{"compound": "C2H4 adsorbate on monoclinic HfO2(001) bearing 7.6 bridging F per nm² from fluorination", "system": "coverage 0.95 per nm², intact", "method": "ωB97M-V//r²SCAN+rVV10", "remark": "not checked against measurements; one of several forms of this termination; the surface is metastable, as it has a lower form", "adsorption energy E_ads (negative = exothermic) [eV]": -0.68}
{"compound": "stepped 4H-SiC(0001) surface with bilayer steps, H-terminated except at the reaction site", "system": "reaction SiF4(g) → SiF3* + F* (dissociative adsorption) at two neighbouring atoms of a step's edge (bare C and bare C), 2.62 nm² cell", "method": "transition-state theory on RPBE//r²SCAN+rVV10", "remark": "r2SCAN+rVV10 missed its lab check on barriers; a barrierless path may exist; a spin crossing wasn't calculated", "log10 of the gas-surface reaction rate in s⁻¹ per free site at a reactant gas pressure of 1 Torr and 1100 °C": -4.3, "log10 of the gas-surface reaction rate in s⁻¹ per free site at a reactant gas pressure of 1 Torr and 1350 °C": -3.1, "log10 of the gas-surface reaction rate in s⁻¹ per free site at a reactant gas pressure of 1 Torr and 1600 °C": -2.3}
{"compound": "the gas-phase abstraction GeH4 + CH3 → GeH3 + CH4", "method": "CCSD(T)//ωB97X-D3(BJ)", "remark": "the same calculation in ωB97M-V missed its lab check on activation energies; its basis overbinds saddles with such heavy atoms, so the barrier is probably too low", "enthalpy barrier at 298 K with respect to the free reactants on the doublet potential energy surface [kJ mol⁻¹]": 24.0}
{"compound": "freestanding (-101)-oriented monoclinic ZrO2 (P21/c) thin film with a thickness of 8 cation layers", "system": "with 3 × (O added as a peroxide) on each face per 35 Å² cell", "method": "r²SCAN+rVV10", "remark": "not checked against measurements", "E_surf (mean of both faces, relative to the crystal and free O2 at 0 K) [J m-2]": 2.2, "relative energy ΔE taking the bulk m-phase (P21/c) and isolated O2 at 0 K as zero [meV per cation]": 598.8, "energy to add oxygen from O2 to the adsorbate-free film as peroxide, per added atom (negative if downhill) [eV]": 0.379, "absolute vacuum-level difference between the two surfaces [eV]": 0.00, "ΔIP vs. bare film (bulk VBM reference, mean of both surfaces) [eV]": 1.68}
{"compound": "sinoite (N2OSi2)", "system": "nitrogen vacancy, net spin 0 μB at charge -1 and 1 μB at charge -2", "method": "DD-r²SCAN", "(−1/−2) level relative to the valence band maximum [eV]": 7.05, "(−1/−2) level's depth below the conduction band minimum [eV]": 1.00}
{"compound": "the aqueous cleavage of the Ge-Si bond of GeHF2-SiH3 (a cluster model of SiGe) by HF", "system": "3 further explicit waters, etchant at 1 mol/L, direct path with no adduct", "method": "r²SCAN-D4/SMD//B3LYP-D4", "remark": "this method missed its lab check; the change with temperature is unreliable; ωB97M-V's barriers for Ge and SiGe are far above those from measured etch rates", "log10 of the per-bond transition state theory rate in s⁻¹ at 80 °C in 1 M etchant": -12.1}
{"compound": "bare α-Al2O3(0001)", "system": "O atom (bonded to C and Ti) of intact adsorbed Ti(OiPr)4, coverage 0.73 per nm²", "method": "PBEsol ΔSCF on r²SCAN+rVV10 geometries", "remark": "its lab check passed, but had no case like this", "O 1s core ionization energy (relative to the vacuum level of the surface with no adsorbate, calibrated using one experimental peak) [eV]": 536.36, "O 1s binding energy shift relative to the substrate peak [eV]": 0.89}
{"compound": "CH2OH* → CHOH* + H* on the Si-terminated NiSi2(111) surface", "method": "optB88-vdW//rev-vdW-DF2", "remark": "the same calculation in rev-vdW-DF2 missed its lab check", "forward activation barrier from the adsorbed reactant [eV]": 1.46}
{"compound": "a single Au adatom on Ni(111)", "method": "transition-state theory on r²SCAN+rVV10 with RPBE's prefactor", "remark": "this method missed its lab check on barriers", "single-path hopping rate in the most favorable direction at 25 °C [s⁻¹]": 2.1e+10, "single-path hopping rate in the most favorable direction at 100 °C [s⁻¹]": 4.6e+10}
{"compound": "face-centered cubic K", "system": "r2SCAN structure", "method": "HSE06", "average Fermi velocity [×10⁵ m/s]": 9.05}
{"compound": "one W adatom on W(110) with substitutional Pt at x = 0.25 in the first atomic layer", "method": "transition-state theory on RPBE with r²SCAN+rVV10's prefactor", "remark": "not checked against measurements; the added element's arrangement is assumed; the prefactor is assumed, and may be tenfold off", "rate constant kex(25 °C) per path for exchange with a surface atom [s⁻¹]": 0.00012, "rate constant kex(100 °C) per path for exchange with a surface atom [s⁻¹]": 0.23, "rate constant kex(250 °C) per path for exchange with a surface atom [s⁻¹]": 1300, "rate constant kex(400 °C) per path for exchange with a surface atom [s⁻¹]": 150000}
{"compound": "amorphous InZnO_x (In/Zn = 1/5)", "system": "O vacancy holding two H (charge +1; as two H on metals; the missing O was bonded to 4 Zn; nearest metals Zn at 1.8 Å, Zn at 1.9 Å, Zn at 2.3 Å, Zn at 2.4 Å and Zn at 3.1 Å)", "method": "HSE06", "remark": "not checked against measurements; a learned potential made the glass; the structure isn't a minimum in HSE06", "energy above the average of the two neighbouring charge states (positive values indicate a form that is never stable) [eV]": 2.36}
{"compound": "single Rh adatom on a monolayer of Rh adopting the in-plane lattice of Ru(0001)", "method": "r²SCAN+rVV10", "remark": "this method missed its lab check on metal adatoms; the added element's arrangement is assumed", "adsorption energy relative to the free atom (negative = bound) [eV]": -4.153}
{"compound": "amorphous SiBCN with 8% H (modelled as Si28B24N54C8H10)", "system": "reaction Si-N + NH3 → Si-NH2 + H-N of one molecule with one Si-N bond, at one 1.71 Å bond picked for a low transition state, with the attacked Si bonded to 2 N and 1 C, and the leaving N to 3 Si at angles of 112° and 114° to the bond", "method": "r²SCAN+rVV10", "remark": "the glass is a bond-switching model; this glass's gap and easiest reactions may be those of defects", "ΔE_ZPE (free gas + empty glass → pre-reactive complex) [eV]": 0.15}
{"compound": "isolated neutral Co–Pd atom pair", "system": "lowest electronic state found, relative to the separate atoms", "method": "scalar-relativistic r²SCAN", "remark": "not checked against measurements; r2SCAN's free Co atom has a configuration that isn't the lowest in CCSD(T)", "E_int at R = 1.5 Å [eV]": 9.069, "E_int at R = 1.6 Å [eV]": 4.574, "E_int at R = 1.8 Å [eV]": -0.229, "E_int at R = 2 Å [eV]": -2.013}
{"compound": "Cu substituting for Al at the (101)[010] symmetric tilt grain boundary in θ-CuAl2", "system": "substituting on the most compressed Al site, one antisite atom per 0.92 nm²", "method": "r²SCAN", "remark": "not checked against measurements; a lower structure of the clean boundary exists", "energy of the segregated solute minus that of the solute on a substitutional site in bulk CuAl2 [eV]": -0.54}
{"compound": "gaseous MoH3", "system": "name: molybdenum trihydride", "method": "binary-encounter-Bethe (BEB) theory on Hartree-Fock orbitals with an ωB97M-V threshold", "remark": "not checked against measurements; Hartree-Fock's electronic state may differ from DFT's", "total electron-impact ionization cross section Q_ion(10 eV) [Å²]": 0.102, "total electron-impact ionization cross section Q_ion(12 eV) [Å²]": 0.349, "total electron-impact ionization cross section Q_ion(15 eV) [Å²]": 1.66, "total electron-impact ionization cross section Q_ion(20 eV) [Å²]": 3.48, "total electron-impact ionization cross section Q_ion(30 eV) [Å²]": 5.49, "total electron-impact ionization cross section Q_ion(50 eV) [Å²]": 6.68}
{"compound": "gas-phase dissociative ionization e⁻ + AlMe2(NHMe) → AlMe(NHMe) + CH3⁺ + 2 e⁻", "method": "ωB97M-V//ωB97X-D3(BJ)", "remark": "not checked against measurements", "thermochemical onset at 0 K [eV]": 13.42}
{"compound": "CF3⁻ + PH2 fragmentation channel of gas-phase PH2(CF3)⁻", "method": "ωB97M-V//ωB97X-D3(BJ)", "remark": "not checked against measurements; the ion is at best metastable", "dissociation energy (T = 0 K) [eV]": 0.68}
{"compound": "amorphous indium gallium zinc oxide with an atomic ratio of In:Ga:Zn = 2:1:1", "system": "In atom (bonded to 4 O; to 5 O without the defect; 2.66 Å from the defect) at an O vacancy (charge 0; the missing O was bonded to 4 In; nearest metals In at 1.9 Å, In at 2.2 Å, In at 2.6 Å, In at 2.7 Å and Zn at 3.2 Å)", "method": "LAK on r²SCAN geometries", "remark": "such values missed their lab check, which had only other elements; a learned potential made the glass", "C_Q(¹¹⁵In) [MHz]": -232}
{"compound": "gas-phase reaction Al(NEt2)3 + HF → AlF(NEt2)2 + HNEt2", "method": "PBE0-D3(BJ)", "remark": "not checked against measurements", "ΔH_298K for the reaction [kJ mol⁻¹]": -103.0, "entropy change of the reaction at 298 K and 1 bar [J/(mol K)]": 47}
{"compound": "HfO2/SiO2 doped with Al on (001)-oriented Si", "system": "Hf atom (bonded to 7 O at 2.02 to 2.44 Å; 1.8 Å into the amorphous HfO2 from the SiO2/HfO2 interface nearest the channel's lower face) in a stack", "method": "r²SCAN ΔSCF on HSE06 geometries", "remark": "atoms' shifts narrowly missed their lab check; one small model of the interface; a final state kept from drawing electrons into an empty level; the frozen core made Hf's shifts 21% too large in test molecules", "ΔEB(Hf 4f) referenced to the average line position inside the a-HfO2 layer [eV]": 0.38}
{"compound": "TiN(100) surface carrying 16.8 adsorbed oxygen atoms per nm², with no adsorbates beforehand", "system": "reaction H2O(g) → O(surface) + H2(g), 0.71 nm² cell", "method": "r²SCAN+rVV10", "remark": "not checked against measurements; a rebuilt layer, which a real surface needn't reach; the slab may be too thin", "average reaction energy from zero to this coverage [eV]": -0.80}
{"compound": "gaseous RhH(SiH3)Cl(CO)2", "method": "ωB97X-D3(BJ)", "μ [D]": 3.72}